Computed values

The band of the C-C stretch of CH3 bonded to C (mixed with the rock of CH3 bonded to C; the higher in wavenumber of 2 such; 3 modes per cell) at the reacting site after the step O-H* + Hf(OiPr)4 → O-Hf(OiPr)3* + iPrOH on SiO2(101) (α-cristobalite, 4.9 single silanols/nm²) (slab model with a cell area of 1.6 nm²) was studied in r2SCAN+rVV10 (remark: the product may have lower forms), where its mean length of the stretching bonds equals 1.519 Å, its Cartesian force constant between the bond's two atoms (along the bond) equals 18.3 eV/Å² and its share of the named motion in the band equals 55 %.